We ran harmonic transition-state theory on optB88-vdW//rev-vdW-DF2 on the splitting of Ti(CH3)Cl3* into TiCl3* and CH3* on the Al3Ti(110) surface with aluminum as the outermost layer (remark: the same calculation in rev-vdW-DF2 missed its lab check on barriers; the program warned about an electronic state) and found that its log10 of the forward rate constant in s⁻¹ at 200 °C is 7.5, its log10 of the forward rate constant in s⁻¹ at 300 °C is 8.6, its log10 of the forward rate constant in s⁻¹ at 400 °C is 9.5, its log10 of the reverse rate constant in s⁻¹ at 300 °C, per site at unit coverages is 9.6 and its log10 of the fraction of gas-phase collisions with the surface that lead to reaction at 300 °C is 0.0.
We ran HSE06-D3(BJ)//r2SCAN+rVV10 with a ωB97M-V cluster correction on the etch step (*Si)2(*SiCl)SiCl + Br(g) → Si-Br-Si, with the radical bridging the two atoms whose bond has parted (Br• breaking the Si-Si dimer bond) on (2×1) Si(100) with Cl on every dimer atom, one each (surface unit cell of 1.18 nm²) (remark: r2SCAN+rVV10 missed its lab check on barriers; a barrierless path may exist; other bonds change too; semilocal DFT tends to lower or remove radicals' barriers; the path was followed in a higher electronic state; the saddle covers only part of the step; without the halogen atom's spin-orbit coupling) and found that its energy of the TS referenced to the separated reactants is 0.07 eV.
We ran binary-encounter-Bethe (BEB) theory on Hartree-Fock orbitals with an ωB97M-V threshold on gaseous In(NMe2)3 (name: tris(dimethylamido)indium) (remark: this method missed its lab check) and found that its peak total electron-impact ionisation cross-section is 27.8 Å².
We ran PW6B95-D3(BJ)//ωB97X-D3(BJ) on the gas-phase abstraction Sc(Me-amd)3 + OH → Sc(CH3NC(CH3)NCH2)(Me-amd)2 + H2O (Me-amd: N,N'-dimethylacetamidinate) (remark: the same calculation in ωB97M-V missed its lab check on transition metals' reaction enthalpies) and found that its molar reaction enthalpy Δ_rH at T = 298 K is -140.1 kJ mol⁻¹.